DFT results

ωB97X-D3(BJ) run on gaseous RuH(hfac)(CO)2⁻, doublet, anion of: dicarbonyl(hexafluoroacetylacetonato)hydridoruthenium finished: Hirshfeld spin population on the hexafluoroacetylacetonato ligand = 0.98, Hirshfeld spin population on each carbonyl ligand = 0.00